DFT results

At the LAK on r2SCAN geometries level, Zn2SnO4 (P4122) with Ce on 6.25% of the Zn sites (1.5×10²¹ cm⁻³) (periodic array of neutral dopants, site beside 4 O, at the undoped r2SCAN lattice, site symmetry 2, no spin-orbit coupling) (remark: the same calculation in HSE06 missed its lab check) shows a calculated ΔEg (undoped host, same electron density, jellium background) of -0.008 eV, an upward shift of the absorption onset energy (pristine host, same electron density, uniform neutralising background) of 1.353 eV, an electron optical effective mass (undoped host, same electron concentration, jellium background) of 0.465 m_e and an unscreened plasma energy Ep of the undoped host with an equal conduction-electron density on a uniform positive background of 2.14 eV. At the r2SCAN on HSE06 geometries level, substitutional Hf on the Y site (Hf_Y) in cubic yttrium sesquioxide in Ia-3, No. 206 (charge 0, spin 1/2, on the Y site with 6 O at a mean 2.28 Å, about C1 symmetry, nucleus: Y with 6 O at 2.24 to 2.38 Å, 3.82 Å from the atom with the most spin) shows a site spin magnetisation (Voronoi-cell integration) of 0.154 electrons. According to r2SCAN on r2SCAN+rVV10 geometries, a polar o-phase (Pca21) Hf0.5Zr0.5O2 (100) film with 6 layers of metal ions and vacuum on both sides (spontaneous polarization along c, alternate-plane Hf/Zr ordering, 1×2 surface cell, unterminated, 2 Nd_Hf and 1 V_O in a 51 Å² cell, dopants in the central cation layers) (remark: not checked against measurements; the doped film is only metastable) has a Nd solution energy with hexagonal Nd2O3 as source and monoclinic HfO2 as sink of 0.729 eV per Nd. At the HSE06 ΔSCF level, a Si atom (bonded to 3 Si at 2.32 to 2.36 Å and 1 Ge at 2.39 Å; 3.9 Å from the defect's centre; 6.3 Å into the Si0.75Ge0.25 from the interface) at a Ge vacancy (charge -1; spin moment 1 μB; 6.3 Å into the Si0.75Ge0.25 from the interface) in a stack of SiO2 on Si0.75Ge0.25(001) strained to Si (remark: atoms' shifts narrowly missed their lab check; one small model of the interface; the alloy is an ordered stand-in; the mean of any spin-split line; the frozen core made Si's shifts 12% too large in test molecules) shows a Si 2p binding energy shift referenced to the average in the interior of defect-free Si0.75Ge0.25 of -0.61 eV. According to harmonic transition-state theory on r2SCAN+rVV10//rev-vdW-DF2, the reaction SiH3CH3* → SiH2CH3* + H* on Si-terminated Mo3Si(110) precovered with 3.7 N(CH3)2 per nm² (1.35 nm² surface supercell) (remark: the same calculation in rev-vdW-DF2 missed its lab check on clean surfaces' barriers; the layer rearranges into a higher form than its reference, and a lower one may exist; the search may have missed a lower arrangement of the layer) has a log10 k_fwd (s⁻¹) at 200 °C of 8.4, a log10 k_fwd (s⁻¹) at 300 °C of 9.3, a log10 k_fwd (s⁻¹) at 400 °C of 9.9, a base-10 logarithm of the per-site reverse rate constant in s⁻¹ at 300 °C and unit coverages of 8.5 and a log10 of the unblocked reaction probability per gas-surface encounter at 300 °C (no blocking by the layer) of 0.0. At the HSE06 on r2SCAN+rVV10 geometries level, polar orthorhombic Hf0.5Zr0.5O2 (space group 29) with a cation-site Ce fraction of 12.5% (ε = -2% (biaxial), (001) film, Hf14Zr14Ce4O64 SQS supercell, uniform P reversal along the tetragonal-mediated path) (remark: not checked against measurements) shows a ferroelectric switching barrier of 37.1 meV per formula unit. According to HSE06-D3(BJ)//r2SCAN+rVV10, the reaction O-H* + SiH2Cl2 → O-SiH2Cl* + HCl (first ligand exchange) on Ge(100) (2×1) dimer surface, one OH and one H per dimer, OH on the same-side atom of successive dimers (surface cell area 1.28 nm²) (remark: r2SCAN+rVV10 missed its lab check on barriers) has a forward reaction barrier from the adsorbed state of 0.23 eV, a relative energy of the transition state (zero = separated reactants) of -0.37 eV, an Ea,rev (from adsorbed products) of 0.46 eV and an overall barrier height, largest energy difference between any state and a later, higher one, counting desorption of 0.47 eV. At the RPBE//rev-vdW-DF2 level, CHC(O)CC(O)O adsorbed on Ir(100) (remark: the same calculation in rev-vdW-DF2 missed its lab check) shows an E_f [CH4(g)/H2O(g)/H2(g) reference] of 6.76 eV. At the TASK level, the H interstitial near the interfaces of a ZrO2/SiO2/Si(001) gate stack (within amorphous SiO2, 0.3 Å from interface 4 (Si (001), lower face, against SiO2), bonding to 1 O for Q = +1 and to 1 Si for Q = -1) (remark: one site in one model; its depth differs with its charge; the same calculation in HSE06 missed its lab check) shows a Hubbard U of the defect level, U_eff, with q = 0 as the middle charge state of -1.18 eV. At the DFT (r2SCAN) level, an O atom (bonded to 2 In, 1 Ga and 1 Zn; to 1 In, 1 Ga and 1 Zn without the defect; 3.96 Å from the defect) at interstitial H (charge +1; as a hydroxyl; nearest metals Ga at 2.3 Å, Ga at 2.6 Å, In at 2.7 Å, Zn at 3.2 Å and In at 3.2 Å) in a-In–Ga–Zn–O with cation ratio In:Ga:Zn = 4:1:1 (remark: such values missed their lab check; a learned potential made the glass) shows a ¹⁷O quadrupolar coupling constant C_Q of 3.68 MHz and an electric-field-gradient (EFG) asymmetry η of 0.28. At the DD-PBE0 on HSE06 geometries level, Cl on O's site next to Nb on Zr's site in monoclinic ZrO2 in P21/c (charge +1, spin 1/2, on the O site with 3 Zr at a mean 2.09 Å, about C1 symmetry, nucleus: O with 1 Nb at 2.12 Å and 3 Zr at 2.18 to 2.43 Å, 2.12 Å from the atom with the most spin) shows a Fermi contact hyperfine coupling a_iso of ¹⁷O of 0.69 MHz, a ¹⁷O anisotropic hfi parameter (A∥ − a)/2 of -2.84 MHz, a ¹⁷O quadrupole coupling constant of 1.84 MHz and a site spin magnetisation (Voronoi-cell integration) of 0.019 electrons. According to DD-RSH-CAM, substitutional Si on the Zn site (Si_Zn) in ordered Mg0.25Zn0.75Se in P-43m, No. 215 (atomically ordered alloy) has an ε(0/+2) − Ev of 2.26 eV and an Ec − ε(0/+2) of 1.11 eV. According to r2SCAN with half a core hole, an O atom (neighbours Ga at 1.85 Å (which has 4 O), Ga at 1.85 Å (4 O), Ga at 1.97 Å (5 O); 2.5 Å from the defect) at an O vacancy (charge 0; the missing O was bonded to 3 Ga; nearest metals Ga at 1.5 Å, Ga at 2.0 Å, Ga at 2.1 Å, In at 3.5 Å and Ga at 3.7 Å) in a-In-Ga-O (cation ratio In:Ga = 1:5) (smeared by 1 eV, energy axis anchored to the peak position measured for ZnO) (remark: not checked against measurements; a learned potential made the glass) has a σ_peak (O K-edge absorption, 1st of 3 peaks) of 0.97 Mb, an oxygen K-edge photoabsorption cross section at peak 2 of 3 of 0.84 Mb and an O K-edge absorption cross section at the 3rd of 3 peaks of 0.97 Mb. At the RPBE ΔSCF on r2SCAN+rVV10 geometries level, a surface Ti atom (bonded to 5 N, and to O of the adsorbate; 0.1 Å below the adsorbate-free surface's top heavy atom; one of 3 alike) beside intact adsorbed Si(nPr)(OMe)3 on pristine TiN (100) facet (θ = 0.56 nm⁻²) (remark: its lab check passed, but had no case like this) shows a XPS chemical shift of Ti 2p3/2 from the substrate component of 0.13 eV. According to LAK on r2SCAN geometries, an O atom (bonded to 1 In and 3 Zn; 3.60 Å from the defect) at an O vacancy holding one H (charge -1; as H on metal; the missing O was bonded to 1 In and 3 Zn; nearest metals In at 1.7 Å, Zn at 1.9 Å, Zn at 2.0 Å, Zn at 2.2 Å and Zn at 3.1 Å) in a-In-Zn-O (cation ratio In:Zn = 1:3) (remark: such values missed their lab check; a learned potential made the glass; it may ionize in a larger cell; metals trap two of the electrons, and in HSE06 such forms are almost never as stable as charge +1) has a ¹⁷O quadrupolar coupling constant C_Q of 4.23 MHz. According to harmonic transition-state theory on r2SCAN+rVV10//rev-vdW-DF2, splitting of Zn(C2H5)2* into Zn(C2H5)* and C2H5* on the (0001) face of ruthenium with preadsorbed oxygen at 9.8 × 10¹⁴ cm⁻² (1.02 nm² surface supercell) (remark: the same calculation in rev-vdW-DF2 missed its lab check on clean surfaces' barriers; it may split as it lands; may be too fast, as any rise to the separated fragments isn't counted) has a log10 k_fwd (s⁻¹) at 200 °C of 12.7, a log10 k_fwd (s⁻¹) at 300 °C of 12.7 and a log10 k_fwd (s⁻¹) at 400 °C of 12.8.